Calculated properties

Au4HfY (P4/mmm) by WC -> atomic volume 19.0 Å³/atom
NbW2B2 (P4/mbm) by DFT (PBEsol) -> atomic volume 11.7 Å³/atom
NiRu5 (P-6m2), +3.6% uniaxial strain along [1-100] by r2SCAN meta-GGA -> ⟨ε⊥⟩ -0.851 %
ordered MgSe0.5Te0.5 (I-42d), at 3 GPa by vdW-DF -> calculated lowest direct band-gap energy E_dir 2.727 eV
BeZnSe2 (I-42d) by DFT (PBEsol) -> atomic volume 19.5 Å³/atom
GaS (Pnnm), -1% uniaxial strain along [100] by DFT (PBEsol) (remark: without LO-TO splitting) -> maximum zone-center phonon frequency (no LO-TO splitting) 389 cm^-1; vs experiment: unstrained GaS (β, P63/mmc): highest zone-centre phonon 360.7 cm⁻¹ (298 K, A1g mode, Raman)
PdRuSi (P4/nmm) by HSE06 hybrid DFT (remark: doubtful: it relaxed to a cell whose proportions differ from the given one's by over 8%) -> atomic volume 14.9 Å³/atom
V2NbTa3C6 (P4mm) by r²SCAN+SOC -> atomic volume 10.5 Å³/atom
Pb3Si2 (R-3m) by optB88-vdW -> E_form 0.44 eV atom⁻¹
MnGa2S4 (manganese gallium sulfide) (I-4) by r²SCAN+rVV10 -> net spin moment 0.71 Bohr magnetons per atom
IrCdNaH6 (F-43m) by r2SCAN meta-GGA (remark: without LO-TO splitting) -> maximum zone-center phonon frequency (no LO-TO splitting) 2140 cm^-1
Zn3Mg4O7 (I4/mmm), -3% biaxial strain in the (001) plane by DFT (PBEsol) -> atomic volume 9.2 Å³/atom
RhCu (R-3m), on the lattice of PtCu by MS2 -> spin polarisation near the Fermi level -21.83 %, maximum spin magnetic moment on a single atom 0.329 μ_B
EuC2 (europium dicarbide) (I4/mmm), +3% biaxial strain in the (001) plane, other dimensions held by PET-OMat-S (machine-learned potential) -> lowest q = 0 optical phonon frequency ν_opt (minus sign if imaginary) 191.3 cm^-1
Zn2Be2STe3 (Pmm2) by PET-MAD-S 1.6 (machine-learned potential) -> E_form -0.61 eV atom⁻¹
Sc2CuAgSe4 (I-42m), +0.75% uniaxial strain along [001] by DFT (PBEsol) -> strain energy 0.091 meV/atom, uniaxial tensile stress (negative in compression) 0.158 GPa
LaLiS2 (P-3m1) by DFT (PBEsol) -> compression modulus 38 GPa
PbKCsF6 (P3m1) by DFT-LDA -> atomic volume 16.4 Å³/atom
8H-zinc(II) sulfide, +0.8% biaxial strain in the (11-20) plane by MACE-MPA-0 (machine-learned potential) -> strain energy 1.000 meV/atom, average of the two in-plane principal stresses (tension taken as positive) 0.990 GPa
ZnTiZr4 (P4/mmm) by r2SCAN meta-GGA -> product of resistivity and electron mean free path along the c direction 23.77 10⁻¹⁶ Ω m²
MoP2 (molybdenum diphosphide) (Cmc21), +1% biaxial strain in the (100) plane by PET-MAD-S 1.6 (machine-learned potential) -> atomic volume 15.0 Å³/atom
Ni3PdIn8 (Pm-3m) by MACE-MPA-0 (machine-learned potential) -> compression modulus 69 GPa
TlCoCl3 (P63/mmc) by DFT (PBEsol) (remark: without LO-TO splitting) -> maximum zone-center phonon frequency (no LO-TO splitting) 275 cm^-1
SnAgCsCl6 (P312), +2.25% shear strain between [11-20] and [1-100] by SOGGA11 -> ε∞ (isotropic average) 2.551, long-wavelength refractive index n∞ averaged over polarisation directions 1.597